Simulation summary

The Ca_{Cu} defect in Cu3N (Pm-3m, no. 221) (sublattice concentration 1/24) was studied in HSE, where its computed largest spacing between adjacent energy levels near the Fermi level equals 0.709 eV and its computed HOMO-LUMO gap equals 0.000 eV. Experiment gives undoped Cu3N (Pm-3m) a band gap of 1.75 eV.
Ni2CuTe4S2 (Cm) was studied in HSE06+D3(BJ), where its volume per atom equals 19 Å3/atom.
Within MS0, the Lu_{Pb} defect in PbSe2 (I4/mcm, no. 140) (sublattice concentration 1/8) (remark: doubtful) is found to have an energy of substitution of -2.7 eV.
Ag2Cu3Al8(110) surface (Cmmm, no. 65) (6.8 Å thick) was studied in HSE (remark: doubtful), where its average DOS within approximately ±0.2 eV of the Fermi level equals 0.308 states/eV per atom.
Zr2IBr5 (Amm2) was studied in r²SCAN+D3(BJ), where its lattice parameter a equals 6.306 angstrom, its unit cell dimension b equals 11.75 angstrom and its lattice parameter c equals 7.070 angstrom.
The V_{S}⁰ defect (site 1 of 2) in a sheet of ZrS2Br2 (calculated in a cell of 30 atoms) was studied in r²SCAN (remark: doubtful), where its electron affinity equals 4.7 eV.
Within GGA-PBEsol, the Cu_{i}⁰ defect in NaSrCuF6 (P312, no. 149) (27-atom supercell, referenced to the pure elements) is found to have a defect formation enthalpy ΔH_f of -1.7 eV.
Within r²SCAN+SOC, Re substituting for W in TiW3 (R-3m) (1 in 24) is found to have an average DOS within approximately ±0.4 eV of the Fermi level of 0.759 states/eV per atom.
BaVAsO6 (P312, no. 149) was studied in GGA-PBEsol, where its formation energy per atom equals -2.2 eV per atom.
The Mg_{Cd}⁰ defect (site 2 of 2) in Mg3Cd3Zn2O8 (Amm2, no. 38) (32-atom supercell, referenced to the pure elements) was studied in PET-OMat-S (machine-learned potential), where its defect formation enthalpy ΔH_f equals -3.1 eV.
Within GGA-PBEsol, Sc3Pd2(110) surface (P4/mmm, no. 123) (9.2 Å thick) is found to have a specific surface energy of 1.2 J/m^2.
Ba3Mg2Cu2Sb4 (P-3m1) was studied in HSE, where its computed largest spacing between adjacent energy levels near the Fermi level equals 0.768 eV and its computed HOMO-LUMO gap equals 0.768 eV.
Within GGA-PBEsol, Hf2ZrC2N(11-20) surface (P3m1, no. 156) (9.8 Å thick) is found to have a specific surface energy of 3.6 J/m^2.
Sr3EuMg4Bi8 (Amm2, no. 38) was studied in GGA-PBEsol, where its volumetric mass density equals 7.478 g/cm^3, its mean nearest-neighbor separation equals 3.157 angstrom, its lattice parameter a equals 6.494 angstrom, its unit cell dimension b equals 6.494 angstrom, its lattice parameter c equals 23.00 angstrom and its mean Eu–neighbor distance (12 nearest neighbors) equals 3.587 angstrom.
Within HSE, chalcopyrite AgInS2 (I-42d, no. 122) is found to have a computed largest spacing between adjacent energy levels near the Fermi level of 1.539 eV and a computed HOMO-LUMO gap of 1.539 eV. When AgInS2 (I-42d) is measured, the band gap is 1.88 eV (chalcopyrite, 300 K, direct).
The Se_{S} defect (site 1 of 2) in Mg5MnS6 (C2/m, no. 12) (4.17% Se-doped) was studied in GGA-PBEsol, where its computed largest spacing between adjacent energy levels near the Fermi level equals 1.036 eV and its computed HOMO-LUMO gap equals 1.036 eV.
Au2ZnAt4(101) surface (I-42m, no. 121) (17.1 Å thick) was studied in HSEsol, where its computed E_gap equals 1.5 eV.
In2Al2N3P(11-20) surface (P3m1, no. 156) (6.8 Å thick) was studied in GGA-PBEsol, where its electron affinity equals 4.2 eV.
K6Pt3Ge2C16N18 (C2/m, no. 12) (middle pair) was studied in r²SCAN+SOC (remark: doubtful: it includes the strain energy of another functional's geometry), where its pair interaction energy (negative = attractive) equals -2.919 eV.
Ba2OHI(100) surface (C2/m, no. 12) (18.2 Å thick) was studied in GGA-PBEsol, where its VBM depth below vacuum equals 4.5 eV.
Within GGA-PBEsol, the Sc_{i}⁰ defect in ScNbPt2Sn2 (Pmn21, no. 31) (24-atom supercell, referenced to the pure elements) (remark: doubtful) is found to have a defect formation enthalpy ΔH_f of -0.1 eV.
Within GGA-PBEsol, the (100) surface of Ca8Mg2In (Imm2) (8.2 Å film) is found to have a WF of 3.0 eV.
MnCr2GeS6 (R3, no. 146) was studied in PBEsol+DMFT, where its maximum dynamically screened moment of a d shell in the paramagnetic state equals 2.917 μB and its largest instantaneous d-electron local moment equals 3.192 μB.
Within PET-OMat-S (machine-learned potential), the W_{Mo} defect (next to 7 Mo, 6 Nb and 1 V) in NbVMo3 (C2/c, no. 15) (sublattice concentration 1/18) is found to have an energy of substitution of 0.0 eV.